crystal & case & method & remark & result \\
\hline
the reaction Ru(cymene)(chd)* → Ru(cyclo[CH2CHCHCHCHCH])(cymene)* + H* on Ru(10-15) precovered with 0.6 cymene per nm² & 1.69 nm² cell, chd: 1,3-cyclohexadiene, cymene: p-cymene & rev-vdW-DF2 & the barrier may be far too high, as the path may not begin at the reactant's lowest pose; the layer rearranges into a higher form than its reference, and a lower one may exist; the search may have missed a lower arrangement of the layer & stretched C-H bond length in the TS geometry (bond breaking) 1.36 Å; rigid-slab imaginary frequency at the first-order saddle point, given as a positive number 412 cm-1; net atomic Bader charges summed over the adsorbate in the transition state -0.79 e; ΔE_ZPE‡ for the forward reaction -0.10 eV \\
reaction Ru(Me-amd)2(CO)2* → Ru(CH3NC(CH3)NCH2)(Me-amd)(CO)2* + H* on Al-terminated RuAl(100) precovered with 2.5 CH3 per nm² & 1.61 nm² cell, Me-amd: N,N'-dimethylacetamidinate & rev-vdW-DF2 & the barrier may be far too high, as the path may not begin at the reactant's lowest pose & stretched C-H bond length in the TS geometry (bond breaking) 1.50 Å; rigid-slab imaginary frequency at the first-order saddle point, given as a positive number 1344 cm-1; net atomic Bader charges summed over the adsorbate in the transition state -2.39 e; ΔE_ZPE‡ for the forward reaction -0.24 eV \\
the reaction CHCCHO* + O* → CHCCO* + OH* on Rh(100) & - & rev-vdW-DF2 & - & stretched C-H bond length in the TS geometry (bond breaking) 1.39 Å; forming H-O bond distance at the TS 1.20 Å; rigid-slab imaginary frequency at the first-order saddle point, given as a positive number 1234 cm-1; net atomic Bader charges summed over the adsorbate in the transition state -0.92 e; ΔE_ZPE‡ for the forward reaction -0.14 eV \\
reaction Pt(MeCp)* + O* → Pt(cyclo[C(CH2)CHCHCHCH])* + OH* on Pt(111) & - & rev-vdW-DF2 & the barrier may be too low, as DFT didn't follow the whole path & stretched C-H bond length in the TS geometry (bond breaking) 1.49 Å; forming H-O bond distance at the TS 1.13 Å; rigid-slab imaginary frequency at the first-order saddle point, given as a positive number 781 cm-1; net atomic Bader charges summed over the adsorbate in the transition state -0.16 e; ΔE_ZPE‡ for the forward reaction -0.14 eV \\
reaction Ni(acac)2* → Ni(CH3C(O)CHC(CH2)O)(acac)* + H* on Ni/Si-terminated NiSi(111) precovered with 1.3 acac per nm² & 1.54 nm² cell, acac: acetylacetonate & rev-vdW-DF2 & - & stretched C-H bond length in the TS geometry (bond breaking) 1.99 Å; rigid-slab imaginary frequency at the first-order saddle point, given as a positive number 388 cm-1; net atomic Bader charges summed over the adsorbate in the transition state -3.12 e; ΔE_ZPE‡ for the forward reaction -0.18 eV \\
reaction MoCp2* → Mo(cyclo[CCHCHCHCH])(Cp)* + H* on Mo/Si-terminated tetragonal MoSi2(110) & - & rev-vdW-DF2 & - & stretched C-H bond length in the TS geometry (bond breaking) 1.61 Å; rigid-slab imaginary frequency at the first-order saddle point, given as a positive number 623 cm-1; net atomic Bader charges summed over the adsorbate in the transition state -0.52 e; ΔE_ZPE‡ for the forward reaction -0.12 eV \\
reaction Co(iPr-amd)2* → Co(CH3CH(CH2)NC(CH3)NCH(CH3)CH3)(iPr-amd)* + H* on Co/Si-terminated CoSi(100) precovered with 5.1 Cl per nm² & 1.56 nm² cell, iPr-amd: N,N'-diisopropylacetamidinate & rev-vdW-DF2 & the surface itself rearranges; the layer rearranges into a higher form than its reference, and a lower one may exist & stretched C-H bond length in the TS geometry (bond breaking) 1.65 Å; rigid-slab imaginary frequency at the first-order saddle point, given as a positive number 784 cm-1; net atomic Bader charges summed over the adsorbate in the transition state -0.97 e; ΔE_ZPE‡ for the forward reaction -0.04 eV \\
surface reaction CH₃C(O)₂CHC(CH₃)O_ads → CH₃C(O)₂CHC(CH₂)O_ads + H_ads on single-crystal Ir(100) & - & rev-vdW-DF2 & - & stretched C-H bond length in the TS geometry (bond breaking) 1.33 Å; rigid-slab imaginary frequency at the first-order saddle point, given as a positive number 439 cm-1; net atomic Bader charges summed over the adsorbate in the transition state -1.18 e; ΔE_ZPE‡ for the forward reaction -0.13 eV \\
the reaction Mo(N(CH3)2)4* → Mo(CH3NCH2)(N(CH3)2)3* + H* on Mo(110) precovered with 9.1 CO per nm² & 1.75 nm² cell & rev-vdW-DF2 & - & stretched C-H bond length in the TS geometry (bond breaking) 1.66 Å; rigid-slab imaginary frequency at the first-order saddle point, given as a positive number 628 cm-1; net atomic Bader charges summed over the adsorbate in the transition state 1.19 e; ΔE_ZPE‡ for the forward reaction -0.14 eV \\
cyclo[CCHCHCHCHCH]* -> cyclo[CCCHCHCHCH]* + H* on Si-terminated Mo₅Si₃(110) & - & rev-vdW-DF2 & - & stretched C-H bond length in the TS geometry (bond breaking) 1.56 Å; rigid-slab imaginary frequency at the first-order saddle point, given as a positive number 827 cm-1; net atomic Bader charges summed over the adsorbate in the transition state -1.08 e; ΔE_ZPE‡ for the forward reaction -0.16 eV \\
the reaction CH3C(CH3)O* → CH3C(CH2)O* + H* on W(110) & - & rev-vdW-DF2 & - & stretched C-H bond length in the TS geometry (bond breaking) 1.50 Å; rigid-slab imaginary frequency at the first-order saddle point, given as a positive number 932 cm-1; net atomic Bader charges summed over the adsorbate in the transition state -1.07 e; ΔE_ZPE‡ for the forward reaction -0.12 eV \\
CH₃NCH₂* → CH₃NCH* + H* step on Al-terminated D0₂₃-ZrAl₃(110) & - & rev-vdW-DF2 & - & stretched C-H bond length in the TS geometry (bond breaking) 1.59 Å; rigid-slab imaginary frequency at the first-order saddle point, given as a positive number 798 cm-1; net atomic Bader charges summed over the adsorbate in the transition state -1.87 e; ΔE_ZPE‡ for the forward reaction -0.16 eV \\